DFT results

HSE06 run on alpha-Al2O3 [R-3c], F–N defect pair (FO–NO), charge -1, spin 1/2, about C1 symmetry, nucleus: O with 4 Al at 1.82 to 2.01 Å, 3.46 Å from the atom with the most spin (remark: this charge is never the stable one) finished: ¹⁷O Fermi contact term = -22.2 MHz, A_dip(¹⁷O) (A∥ = A_iso + 2A_dip) = -1.17 MHz, electric quadrupole interaction constant eQV_zz/h of O-17 = 1.98 MHz, nuclear quadrupole coupling asymmetry η = 0.39, Voronoi atomic spin population ρ = 0.021 electrons, net s-electron spin within the atom's projector augmented-wave sphere = 0.002 electrons
r²SCAN on HSE06 geometries run on baddeleyite (ZrO2), Si–Ta defect pair (SiZr–TaZr), charge 0, spin 1/2, about C1 symmetry, nucleus: O with 1 Si at 1.66 Å and 2 Zr at 2.14 to 2.20 Å, 1.66 Å from the atom with the most spin (remark: this charge is never the stable one; in a test radical the isotropic part was over 25% off the all-electron value) finished: ¹⁷O Fermi contact term = -65.6 MHz, A_dip(¹⁷O) (A∥ = A_iso + 2A_dip) = -8.56 MHz
PBEsol on HSE06 geometries run on ordered Hf0.5Zr0.5O2 [Pc], Ta–O defect pair (Ta(Hf)–O(i)), polar orthorhombic phase, Hf and Zr in alternate (001) planes, charge -2, spin 1/2, about C1 symmetry, nucleus: O with 1 Ta at 2.00 Å, 1 Zr at 2.10 Å, 2 Hf at 2.13 to 2.76 Å and 1 O at 2.27 Å, part of the defect, 2.0 Å from the atom with the most spin finished: ¹⁷O Fermi contact term = 1.20 MHz, A_dip(¹⁷O) (A∥ = A_iso + 2A_dip) = -3.35 MHz, electric quadrupole interaction constant eQV_zz/h of O-17 = -1.88 MHz, Voronoi atomic spin population ρ = 0.032 electrons
DD-PBE0 on HSE06 geometries run on monoclinic HfO2, Nb–Si defect pair (NbHf–SiHf), charge 0, spin 1/2, about C1 symmetry, nucleus: O with 1 Nb at 2.01 Å and 2 Hf at 2.15 to 2.18 Å, 2.01 Å from the atom with the most spin finished: ¹⁷O Fermi contact term = 2.98 MHz, A_dip(¹⁷O) (A∥ = A_iso + 2A_dip) = -3.22 MHz, electric quadrupole interaction constant eQV_zz/h of O-17 = -1.18 MHz, Voronoi atomic spin population ρ = 0.020 electrons
HSE06 run on MgO [Fm-3m], Li on Mg's site next to N on O's site, charge -1, spin 1/2, about C4v symmetry, nucleus: O with 5 Mg at 2.04 to 2.08 Å and 1 Li at 2.17 Å, 3.03 Å from the atom with the most spin, mean of 4 alike finished: ¹⁷O Fermi contact term = -4.50 MHz, A_dip(¹⁷O) (A∥ = A_iso + 2A_dip) = -2.73 MHz, electric quadrupole interaction constant eQV_zz/h of O-17 = 0.48 MHz, nuclear quadrupole coupling asymmetry η = 0.08, Voronoi atomic spin population ρ = 0.014 electrons, net s-electron spin within the atom's projector augmented-wave sphere = 0.001 electrons
DD-PBE0 on HSE06 geometries run on monoclinic Ga2O3, Fe–Si defect pair (FeGa–SiGa), charge +1, spin 5/2, on the Ga site with 4 O at a mean 1.84 Å and the Ga site with 6 O at a mean 2.00 Å, about Cs symmetry, nucleus: O with 1 Si at 1.65 Å and 1 Fe at 2.10 Å, 2.1 Å from the atom with the most spin finished: ¹⁷O Fermi contact term = -9.74 MHz, A_dip(¹⁷O) (A∥ = A_iso + 2A_dip) = -2.42 MHz, electric quadrupole interaction constant eQV_zz/h of O-17 = -3.51 MHz, Voronoi atomic spin population ρ = 0.065 electrons